Calculated properties

At the r2SCAN level, intermetallic ScPtCu2 (space group I4/mmm) shows an electrons per atom (filled shells, Sc 3d) of 2.0, a band centre from the Fermi level (filled shells, Sc 3d) of -3.05 eV, an electrons per atom (filled shells, Pt 5d) of 9.1, a band centre from the Fermi level (filled shells, Pt 5d) of -3.83 eV, an electrons per atom (filled shells, Cu 3d) of 9.7 and a band centre from the Fermi level (filled shells, Cu 3d) of -3.04 eV.

At the r2SCAN level, Ag5In2O6 (space group P-31m) shows an absorption of a small sphere in water (400 to 700 nm) of 9.5 μm²/μm³ and an absorption of a small sphere in water (700 to 1350 nm) of 7.0 μm²/μm³.

According to r2SCAN, Rb2PaSi3O9 (space group P63/m) has an electrons per atom (filled shells, Rb 4p) of 6.0, a band centre from the valence band top (filled shells, Rb 4p) of -12.97 eV, an electrons per atom (filled shells, Pa 6d) of 1.4, a band centre from the valence band top (filled shells, Pa 6d) of -6.89 eV, an electrons per atom (filled shells, Pa 5f) of 1.8 and a band centre from the valence band top (filled shells, Pa 5f) of -2.29 eV.

According to r2SCAN, intermetallic CaLaCuAl7 (space group P4mm) has an electrons per atom (filled shells, La 5d) of 2.3, a band centre from the Fermi level (filled shells, La 5d) of -2.43 eV, an electrons per atom (filled shells, La 4f) of 0.2, a band centre from the Fermi level (filled shells, La 4f) of -1.48 eV, an electrons per atom (filled shells, Cu 3d) of 9.7 and a band centre from the Fermi level (filled shells, Cu 3d) of -3.74 eV.